Computed values

Al₄SeS₃ [P3m1, No. 156]; DFT-LDA; volume 22 Å³ per atom